Within r2SCAN, the Pd-Pt-Ag-Au compound Pd2PtAg2Au2 (C2/m, no. 12) is found to have a mean Bader basin volume (Pd) of 15.5 Å³, a mean Bader basin volume (Pt) of 17.9 Å³, a mean Bader basin volume (Ag) of 14.8 Å³ and a mean Bader basin volume (Au) of 17.8 Å³.
bismuth manganese oxide (BiMn2O6) (P-31m, no. 162) was studied in r2SCAN+U, where its mean Bader basin volume (Bi) equals 15.0 Å³, its mean Bader basin volume (Mn) equals 6.5 Å³ and its mean Bader basin volume (O) equals 12.0 Å³.
scandium gallium carbide (Sc3GaC) (Pm-3m, no. 221) was studied in r2SCAN, where its mean Bader basin volume (Sc) equals 11.8 Å³, its mean Bader basin volume (Ga) equals 36.5 Å³ and its mean Bader basin volume (C) equals 17.4 Å³.
Within r2SCAN, titanium aluminum germanide (Ti8AlGe2) (C2/m, no. 12) is found to have a mean Bader basin volume (Ti) of 14.1 Å³, a mean Bader basin volume (Al) of 21.7 Å³ and a mean Bader basin volume (Ge) of 23.8 Å³.
the Pd-Zn compound Pd6Zn5 (Immm, no. 71) was studied in r2SCAN, where its mean Bader basin volume (Pd) equals 17.5 Å³ and its mean Bader basin volume (Zn) equals 11.0 Å³.
Within r2SCAN, InGa2 (Cmmm) is found to have a mean Bader basin volume (In) of 22.9 Å³ and a mean Bader basin volume (Ga) of 19.8 Å³.
Li2Mn5(PO4)4 (P-1, no. 2) was studied in r2SCAN+U, where its mean Bader basin volume (Li) equals 3.6 Å³, its mean Bader basin volume (Mn) equals 11.1 Å³, its mean Bader basin volume (P) equals 2.8 Å³ and its mean Bader basin volume (O) equals 15.9 Å³.
Within r2SCAN, the Sc-Mg-Zn compound Sc5MgZn6 (Immm, no. 71) is found to have a mean Bader basin volume (Sc) of 12.3 Å³, a mean Bader basin volume (Mg) of 6.4 Å³ and a mean Bader basin volume (Zn) of 25.1 Å³.